Simulation summary

O-deficient site (V_O) with 2 F added, close to the a-SiO2/a-InGaZnO4 interface, 5.6 angstroms inside the SiO2 (amorphous) from interface 1; HISS (remark: one site in one model; the defect moves or rebonds away from this site; the same calculation in HSE06 missed its lab check); transition level above valence band of amorphous InGaZnO4 (+2/+1): 0.55 eV
V_O near the a-Al2O3/a-InGaZnO4 interface, site in the amorphous InGaZnO4 film, 3.9 Å off interface 2, bonds to 3 gallium and 1 zinc; HISS (remark: one site in one model; a metastable level in HSE06; the glass itself may hold the carrier; an unsure charge correction; the same calculation in HSE06 missed its lab check); transition level above valence band of amorphous InGaZnO4 (+1/0): 3.27 eV